Formula & Case & Functional & Remark & Result \\
\hline
wet-chemical Si-Si bond oxidation by aqueous peracetic acid in a SiF$_3$-SiH(SiH$_3$)$_2$ cluster representing silicon & explicit solvation by 3 extra waters, 1 molar etchant, oxidation in more than one elementary step & ωB97M-V/SMD//B3LYP-D4 & this method missed its lab check & electronic energy of the reactant complex relative to the separated reactants -32.9 kJ/mol; electronic energy of the first transition state relative to the separated reactants (Si-O forms and H transfer) -24.9 kJ/mol; electronic energy of the intermediate relative to the separated reactants (adduct) -39.7 kJ/mol; electronic energy of the second transition state relative to the separated reactants (2 Si-O bonds form, Si-Si breaks and O-O breaks) -11.6 kJ/mol; electronic energy of the product complex relative to the separated reactants -575.0 kJ/mol \\
aqueous cleavage of the Ti-N bond of Ti(OOH)(OH)2-NHTi(OH)3 (a cluster model of titanium nitride in peroxide) by HF & explicit solvation by 3 further H2O, 1 mol dm⁻³ etchant, mechanism in which the metal first coordinates the new ligand & ωB97M-V/SMD//B3LYP-D4 & this method missed its lab check; includes the metal's uptake of water; the metal may hold too few waters; forms with a further bridge, which can be much lower, were left out & electronic energy of the reactant complex relative to the separated reactants -102.3 kJ/mol; electronic energy of the first transition state relative to the separated reactants (Ti-F forms) -91.2 kJ/mol; electronic energy of the intermediate relative to the separated reactants (with the bond whole and a new group other than water on the metal) -128.2 kJ/mol; electronic energy of the second transition state relative to the separated reactants (Ti-N breaks) -87.9 kJ/mol; electronic energy of the product complex relative to the separated reactants -203.0 kJ/mol \\
attack of H$_3$PO$_4$ on SiF$_3$-OSn(OH)$_3$ (a cluster representing tin silicate) that breaks the Si–O bond in water & 3 extra explicit H2O, [etchant] = 1 M, associative pathway & ωB97M-V/SMD//B3LYP-D4 & this method missed its lab check; includes the metal's uptake of water; the metal may hold too few waters; forms with a further bridge, which can be much lower, were left out & electronic energy of the reactant complex relative to the separated reactants -136.6 kJ/mol; electronic energy of the first transition state relative to the separated reactants (Si-O forms) -105.4 kJ/mol; electronic energy of the first intermediate relative to the separated reactants (adduct) -139.8 kJ/mol; electronic energy of the second transition state relative to the separated reactants (2 H transfers) -103.4 kJ/mol; electronic energy of the second intermediate relative to the separated reactants (adduct) -120.6 kJ/mol; electronic energy of the third transition state relative to the separated reactants (Si-O forms) -110.0 kJ/mol \\
the aqueous cleavage of the Si-N bond of Si(OH)3-NHSiH3 (a cluster model of silicon nitride) by acid hydrolysis with H3O⁺ & no further explicit waters, etchant at 1 mol/L, associative path & ωB97M-V/SMD//B3LYP-D4 & this method missed its lab check; with so few waters the separated reactants lie too high, so the etchant seems too reactive & electronic energy of the reactant complex relative to the separated reactants -69.2 kJ/mol; electronic energy of the intermediate relative to the separated reactants (adduct) -79.2 kJ/mol; electronic energy of the second transition state relative to the separated reactants (Si-N breaks) -15.8 kJ/mol; electronic energy of the product complex relative to the separated reactants -132.6 kJ/mol \\
neutral aqueous hydrolysis of Sn(OH)$_3$–OSn(OH)$_3$ (a cluster mimicking SnO$_2$) at the Sn–O bond & hydrolysis in pure H₂O, 4 explicit waters in addition to the reactants & ωB97M-V/SMD//B3LYP-D4 & this method missed its lab check; includes the metal's uptake of water; the metal may hold too few waters; forms with a further bridge, which can be much lower, were left out & electronic energy of the reactant complex relative to the separated reactants -183.0 kJ/mol; electronic energy of the transition state relative to the separated reactants (Sn-O breaks and H transfer) -126.4 kJ/mol; electronic energy of the product complex relative to the separated reactants -146.6 kJ/mol \\
aqueous oxidation of the Si-Si bond of SiH2-SiH2 in the ring SiH2(SiH2)4 (a cluster model of amorphous silicon) by peracetic acid & explicit solvation by 3 extra waters, 1 molar etchant, oxidation in more than one elementary step & ωB97M-V/SMD//B3LYP-D4 & this method missed its lab check & electronic energy of the reactant complex relative to the separated reactants -35.6 kJ/mol; electronic energy of the first transition state relative to the separated reactants (Si-O forms and 3 H transfers) 45.4 kJ/mol; electronic energy of the intermediate relative to the separated reactants (adduct) 42.5 kJ/mol; electronic energy of the second transition state relative to the separated reactants (Si-O forms, Si-Si breaks, O-O breaks and H transfer) 53.3 kJ/mol; electronic energy of the product complex relative to the separated reactants -534.5 kJ/mol \\
aqueous-phase attack of the HF$_2$⁻ ion that cleaves the Si–N bond of SiF$_3$-NHSiH$_3$ (a cluster representing silicon nitride) & 2 extra explicit H2O, [etchant] = 1 M, associative pathway & ωB97M-V/SMD//B3LYP-D4 & this method missed its lab check & electronic energy of the reactant complex relative to the separated reactants -28.9 kJ/mol; electronic energy of the first transition state relative to the separated reactants (Si-F forms and H transfer) -28.9 kJ/mol; electronic energy of the first intermediate relative to the separated reactants (adduct) -84.4 kJ/mol; electronic energy of the second transition state relative to the separated reactants (H transfer) -63.4 kJ/mol; electronic energy of the second intermediate relative to the separated reactants (adduct) -62.5 kJ/mol; electronic energy of the third transition state relative to the separated reactants (Si-O forms and H transfer) -69.9 kJ/mol \\
neutral aqueous hydrolysis of SiF$_3$–OSiH$_3$ (a cluster mimicking SiO$_2$) at the Si–O bond & neat H₂O, associative path, 4 added explicit H₂O & ωB97M-V/SMD//B3LYP-D4 & this method missed its lab check & electronic energy of the reactant complex relative to the separated reactants -28.1 kJ/mol; electronic energy of the first transition state relative to the separated reactants (Si-O forms) -26.2 kJ/mol; electronic energy of the first intermediate relative to the separated reactants (adduct) -53.1 kJ/mol; electronic energy of the second transition state relative to the separated reactants (H transfer) -49.3 kJ/mol; electronic energy of the second intermediate relative to the separated reactants (adduct) -63.4 kJ/mol; electronic energy of the third transition state relative to the separated reactants (Si-O breaks and H transfer) -20.6 kJ/mol \\
HF-induced Si–Si bond scission in the silicon model cluster SiH(SiH$_3$)$_2$–SiH$_3$ in the aqueous phase & direct reaction in 1 M etchant without forming an adduct, 6 extra explicit solvent waters & ωB97M-V/SMD//B3LYP-D4 & this method missed its lab check & electronic energy of the reactant complex relative to the separated reactants -24.2 kJ/mol; electronic energy of the transition state relative to the separated reactants (Si-F forms, Si-Si breaks and H transfer) 66.6 kJ/mol; electronic energy of the product complex relative to the separated reactants -92.0 kJ/mol \\
the aqueous cleavage of the Si-C bond of Si(OSiH3)(OH)2-CH3 (a cluster model of a low-k organosilicate) by HF with H3O⁺ & 3 further explicit waters, etchant at 1 mol/L, its parts already together, associative path & ωB97M-V/SMD//B3LYP-D4 & this method missed its lab check & electronic energy of the reactant complex relative to the separated reactants -39.6 kJ/mol; electronic energy of the first transition state relative to the separated reactants (Si-F forms and H transfer) -0.7 kJ/mol; electronic energy of the intermediate relative to the separated reactants (adduct) -52.5 kJ/mol; electronic energy of the second transition state relative to the separated reactants (Si-C breaks and 2 H transfers) 91.5 kJ/mol; electronic energy of the product complex relative to the separated reactants -147.8 kJ/mol \\
oxidative attack of aqueous H$_2$O$_2$, together with HF, on the Ge–Si bond of the SiGe model cluster GeH$_3$-SiH$_3$ & multi-step oxidation pathway, 3 extra explicit waters, 1 mol L⁻¹ pre-associated etchant & ωB97M-V/SMD//B3LYP-D4 & this method missed its lab check & electronic energy of the reactant complex relative to the separated reactants -16.8 kJ/mol; electronic energy of the intermediate relative to the separated reactants (with the bond whole) 63.6 kJ/mol; electronic energy of the second transition state relative to the separated reactants (Ge-O forms, Ge-Si breaks, O-O breaks and 2 H transfers) 86.3 kJ/mol; electronic energy of the product complex relative to the separated reactants -459.8 kJ/mol \\
the aqueous cleavage of the Ge-O bond of Ge(OH)3-OSiH3 (a cluster model of SiGe's oxide) by H3PO4 & 4 further explicit waters, etchant at 1 mol/L, associative path & ωB97M-V/SMD//B3LYP-D4 & this method missed its lab check & electronic energy of the reactant complex relative to the separated reactants -44.5 kJ/mol; electronic energy of the first transition state relative to the separated reactants (Ge-O forms) -37.4 kJ/mol; electronic energy of the first intermediate relative to the separated reactants (adduct) -53.0 kJ/mol; electronic energy of the second transition state relative to the separated reactants (H transfer) -28.2 kJ/mol; electronic energy of the second intermediate relative to the separated reactants (adduct) -31.9 kJ/mol; electronic energy of the third transition state relative to the separated reactants (Ge-O breaks) -25.4 kJ/mol \\